trigonal GdCeSi$_{2}$I$_{2}$ [P3m1] was studied in r2SCAN+rVV10, where its sizes of spin moments (with spin-orbit coupling, Ce) equals 0.94 μB and its sizes of spin moments (with spin-orbit coupling, Gd) equals 7.05 μB.

cubic FeBi$_{3}$Ba$_{4}$O$_{12}$ [Im-3m] was studied in r2SCAN+U, where its sizes of spin moments (with spin-orbit coupling, Fe) equals 3.92 μB and its net spin moment (with spin-orbit coupling) equals 4.47 μB per formula unit.

monoclinic V$_{3}$SIBr$_{6}$ [Cm] was studied in r2SCAN+U+rVV10, where its sizes of spin moments (with spin-orbit coupling, V) equals 1.82 μB and its net spin moment (with spin-orbit coupling) equals 6.00 μB per formula unit.

monoclinic PaCdBr$_{6}$ [C2/m] was studied in r2SCAN+rVV10, where its sizes of spin moments (with spin-orbit coupling, Pa) equals 0.89 μB and its net spin moment (with spin-orbit coupling) equals 0.93 μB per formula unit.

Na3LaU2S6 [C2/m] was studied in DFT (r2SCAN), where its sizes of spin moments (with spin-orbit coupling, U) equals 2.41 μB and its net spin moment (with spin-orbit coupling) equals 5.78 μB per formula unit.

Within r2SCAN+U, orthorhombic PuCrGa$_{2}$O$_{8}$ [Cmmm] is found to have a sizes of spin moments (with spin-orbit coupling, Cr) of 1.75 μB, a sizes of spin moments (with spin-orbit coupling, Pu) of 2.14 μB and a net spin moment (with spin-orbit coupling) of 3.90 μB per formula unit.

Within DFT (r2SCAN), tetragonal PuPaRb$_{2}$O$_{6}$ [P4/mmm] is found to have a sizes of spin moments (with spin-orbit coupling, Pu) of 2.56 μB.

Within r2SCAN+rVV10, KLiNpCl6 [P-31c] is found to have a sizes of spin moments (with spin-orbit coupling, Np) of 2.72 μB and a net spin moment (with spin-orbit coupling) of 2.87 μB per formula unit.

Within DFT (r2SCAN), LiHgPd2F8 [C2/m] is found to have a sizes of spin moments (with spin-orbit coupling, Pd) of 0.31 μB.

Within DFT (r2SCAN), KSbO3-type Ir$_{3}$La$_{3}$O$_{11}$ is found to have a sizes of spin moments (with spin-orbit coupling, O) of 0.02 μB and a net spin moment (with spin-orbit coupling) of 0.02 μB per formula unit.

tetragonal HfCuLi$_{2}$O$_{4}$ [I-4m2] was studied in DFT (r2SCAN), where its sizes of spin moments (with spin-orbit coupling, Cu) equals 0.52 μB.

orthorhombic NpK$_{2}$F$_{6}$ [Immm] was studied in DFT (r2SCAN), where its sizes of spin moments (with spin-orbit coupling, Np) equals 2.49 μB and its net spin moment (with spin-orbit coupling) equals 2.89 μB per formula unit.

Within DFT (r2SCAN), orthorhombic IrCr [Cmmm] is found to have a sizes of spin moments (with spin-orbit coupling, Cr) of 2.22 μB.

Within r2SCAN+rVV10, Y₆MnBi₂ [No. 189] is found to have a sizes of spin moments (with spin-orbit coupling, Y) of 0.39 μB, a sizes of spin moments (with spin-orbit coupling, Mn) of 3.89 μB and a net spin moment (with spin-orbit coupling) of 1.33 μB per formula unit.

orthorhombic NpPd$_{3}$K$_{2}$S$_{6}$ [Fmmm] was studied in DFT (r2SCAN), where its sizes of spin moments (with spin-orbit coupling, Np) equals 2.70 μB.

Within r2SCAN+U, monoclinic Ni$_{5}$Zn$_{4}$Te$_{3}$O$_{18}$ [C2/c] is found to have a sizes of spin moments (with spin-orbit coupling, Ni) of 1.69 μB.